Crystal; Case; Functional; Si-S distance (forming bond) [Å]; MBO(Si···S) for the bond being formed
transition state of the gas-phase reaction CH3CH2SH + Si(OH)3(Si(OH)3) → SiH(OH)3 + Si(OH)3(SCH2CH3); "singlet path; second reactant: a molecular model of an oxygen vacancy, which is an Si-Si bond; surface modeled: silica"; ωB97X-D3(BJ); 2.30; 0.70